compound, symmetry, case, method, remark, surface energy [J/m²]
tetragonal ZrIr₄Sn₆ (001), I4̄2m, 9.6 Å film, SOGGA, doubtful: it includes the strain energy of another functional's geometry, 1.2
orthorhombic TiMoAl₂ (010), Imm2, 10.5 Å film, HSE06, doubtful: it includes the strain energy of another functional's geometry, 2.0
tetragonal Ag₈Sn (001), I4/mmm, 8.1 Å film, PET-OMat-S (machine-learned potential), -, 0.8
tetragonal RhCu₄Zn₅ (110), P4/mmm, 8.3 Å film, MACE-MPA-0 (machine-learned potential), -, 1.1
SrMg2Rh, R3m, "(11-20) surface, 11.5 Å film", HSE06, doubtful: it includes the strain energy of another functional's geometry, 0.7
rhombohedral MgVN₂ (112̄0), R3̄m, 5.8 Å film, r2SCAN+SOC, -, 2.1
cubic YScAuAg (110), F4̄3m, 9.8 Å film, r2SCAN, -, 1.1
tetragonal NdRu₂P₂ (100), I4/mmm, 4.0 Å film, SevenNet-0 (machine-learned potential), not the ground state, 1.4